First-principles data

- BaErAl3SiO3N4 (space group P63mc), (0001) surface: DFT (r2SCAN) (remark: may be polar) E_surf 2.34 J/m^2
- BaFe2As2(103) slab (space group I4/mmm): DFT (r2SCAN) E_surf 0.70 J/m^2
- Heusler Au2HfIn(110) slab: DFT (r2SCAN) E_surf 1.12 J/m^2
- La2SeS2(01-12) slab (space group P-3m1): DFT (r2SCAN) E_surf 0.56 J/m^2
- Ta3Pd2(01-15) slab (space group R-3m): r²SCAN+rVV10 E_surf 2.18 J/m^2
- Cs6BaCl8(311) slab (space group Fm-3m): DFT (r2SCAN) E_surf 0.20 J/m^2
- Ca2NiPd2(021) slab (space group Cmce), spin polarization neglected: DFT (r2SCAN) E_surf 1.05 J/m^2
- MgAlCrO4 spinel(121) slab (space group Imma): r²SCAN+U (remark: may be polar) E_surf 2.02 J/m^2
- RbAuTe(21-30) slab (space group P63/mmc): r²SCAN+rVV10 E_surf 0.41 J/m^2
- Pt5GaP (space group P4/mmm), (001) surface: DFT (r2SCAN) E_surf 1.41 J/m^2
- Y4PtTe(102) slab (space group Pnma): DFT (r2SCAN) (remark: perhaps lowered by a distortion) E_surf 0.77 J/m^2
- Mg2ZnTe3 (space group Cc), (33-1) surface: DFT (r2SCAN) E_surf 0.36 J/m^2
- In5As3S3(110) slab (space group Pmm2): DFT (r2SCAN) E_surf 0.58 J/m^2
- Ti4WN4(001) slab (space group I4/m): DFT (r2SCAN) E_surf 1.80 J/m^2
- SrAg2Si2 (space group I4/mmm), (110) surface: DFT (r2SCAN) E_surf 1.01 J/m^2
- pyrite-type CdS2 (space group Pa-3), (511) surface: r²SCAN+rVV10 (remark: may be polar) E_surf 0.65 J/m^2
- Ru2Al3(01-12) slab (space group P-3m1): DFT (r2SCAN) E_surf 1.89 J/m^2
- LiSc2O3(001) slab (space group Cmmm): DFT (r2SCAN) E_surf 1.15 J/m^2
- VW2Mo2 (space group C2/m), (11-1) surface: DFT (r2SCAN) E_surf 3.64 J/m^2
- olivine-type Ca2GeS4(210) slab: DFT (r2SCAN) E_surf 0.64 J/m^2
- TiAlGe(151) slab (space group Cmcm): DFT (r2SCAN) E_surf 1.47 J/m^2
- MnIr2(111) slab (space group Cm): DFT (r2SCAN) E_surf 2.39 J/m^2
- SmAg2Zn3(21-31) slab (space group P6/mmm): DFT (r2SCAN) E_surf 1.21 J/m^2
- beta-GaO(OH) (space group Pmn21), (001) surface: DFT (r2SCAN) (remark: may be polar) E_surf 0.94 J/m^2
- Ca6CdMnO8(201) slab (space group P4/mmm): r²SCAN+U E_surf 1.00 J/m^2
- ordered Cd0.8Zn0.2Te(11-20) slab (space group R3m): DFT (r2SCAN) E_surf 0.26 J/m^2
- orthorhombic SnWO4(010) slab: DFT (r2SCAN) (remark: may be polar) E_surf 1.99 J/m^2
- ordered ScIn0.5Al0.5(102) slab (space group P4/mmm): DFT (r2SCAN) E_surf 1.21 J/m^2
- Sr3LaFe2Ta2O12(101) slab (space group P1): DFT (r2SCAN) E_surf 1.16 J/m^2
- Ga2AlN3(100) slab (space group Cmc21): DFT (r2SCAN) E_surf 1.99 J/m^2
- Ag6HgBr8 (space group Fm-3m), (210) surface: DFT (r2SCAN) E_surf 0.20 J/m^2
- ordered In0.75Ga0.25P(211) slab (space group I-42m): DFT (r2SCAN) E_surf 0.88 J/m^2